hybrid DFT (HSE06) predicts that ScZrRuPt [F-43m] (+1% biaxial strain in the (001) plane) (remark: doubtful) has a total energy per atom referenced to zero strain of -2.736 meV/atom.
SOGGA predicts that LiTiPdGa [No. 216] has a cell volume per atom of 13.8 Å³ per atom.
DFT (PBEsol) predicts that LiNbSe3 [R3c] (remark: without LO-TO splitting) has a maximum zone-center phonon frequency (no LO-TO splitting) of 322 cm^-1.
DFT-LDA predicts that alpha-Ta2C [P-3m1] has a DOS near EF (about ±0.4 eV) of 0.294 states/eV per atom.
DD-r2SCANH gives BeMgZn2S4 [No. 111] (-1.5% biaxial strain in the (100) plane) a theoretical direct band gap of 4.874 eV.
r2SCAN+D3(BJ) predicts that YSi2TaSe8 [I-4m2] (remark: doubtful) has a mean high-frequency relative permittivity of 10.86 and a long-wavelength index of refraction (isotropic average) of 3.296.
DFT (PBEsol) gives Cd2C3 [C2/m] (on the lattice of Mg2C3) a frequency of the lowest Γ-point optical mode (negative values denote imaginary frequencies) of 96.09 cm^-1.
DFT (PBEsol) gives Cs2MgSiTe4 [No. 121] a formation energy from the elements of -0.72 eV/atom.
DFT (r2SCAN) gives BaCu4As2 [No. 65] a frequency of the lowest Γ-point optical mode (negative values denote imaginary frequencies) of 37.31 cm^-1.
rSCAN predicts that Pb2CdSn3Se6 [No. 12] has a theoretical electronic band gap of 0.59 eV.
DFT (PBEsol) predicts that Sb2Te2SeS [P-1] has a frequency of the lowest Γ-point optical mode (negative values denote imaginary frequencies) of 36.73 cm^-1.
DFT (r2SCAN) predicts that Cs2KTl3I6 [No. 8] has a ρ of 4.765 g cm⁻³, a mean nearest-neighbour (NN) spacing of 3.539 Å, a lattice parameter along the a axis of 8.793 Å, a length of lattice vector b of 15.16 Å, a length of lattice vector c of 9.268 Å and a conventional unit-cell parameter β of 108.7 deg.